Computed values

diamond cubic silicon (No. 227), substitutional Ag atom, charge -1, spin 1, about C3v symmetry, nucleus: Si with 3 Si at 2.32 Å and 1 Ag at 2.41 Å, 2.41 Å from the atom with the most spin | DFT-HSE06 (remark: the ground state is unsure; rough, as it's sensitive to the k-mesh; the isotropic part lacks core polarization) | Si-29 contact hyperfine constant 14.8 MHz | ²⁹Si anisotropic hyperfine parameter b (with A∥ = a + 2b) 0.40 MHz